Computed values

[PET-OMat-S (machine-learned potential)] TiAuCu2 [P4/mmm], (110) facet, 4.5 Å slab: surface energy σ = 1.26 J/m2
[BLYP] thortveitite-type In2Ge2O7 [C2/m] (remark: doubtful: it includes the strain energy of another functional's geometry): enthalpy of formation = -1.61 eV/atom
[DFT-LDA] Bi2Sb6SeS11 [Pm] (remark: doubtful: the gap is so narrow that the bands may be inverted): average electron effective mass = 0.19 m_e
[PBE+D3(BJ)] MgBrI [P3m1], 2D form, 2L: average nearest-neighbor distance = 2.774 Å, geometric thickness (center to center of the outermost atoms) = 9.748 Å, average layer spacing d_avg = 6.562 Å
[HSE03] vacancy-ordered double perovskite Cs2SnI6, neutral Sn self-interstitial (Sn(i)), 36 atoms per supercell (remark: doubtful): calculated max. energy gap near EF = 0.806 eV
[GGA-PBEsol] HfTiIr2Si4 [Pm], biaxially strained by +2% in the ordered crystal's own (001) plane: average DOS within approximately ±0.4 eV of the Fermi level = 0.529 states/eV per atom
[GGA-PBE] YGa2 [P6/mmm], (11-20) facet, 6.4 Å slab: average nearest-neighbor distance = 2.747 Å, geometric slab thickness excluding atomic radii = 4.663 Å, minimum nearest-neighbour distance = 2.553 Å
[GGA-PBE] ZrTiO4 [I-4m2], Sb substituting for Ti, 1 in 5: a = 3.942 Å, lattice parameter c = 10.42 Å, average distance from the dopant site to its 6 nearest neighbors = 2.105 Å, lattice volume change on a per-atom basis = 2.719 %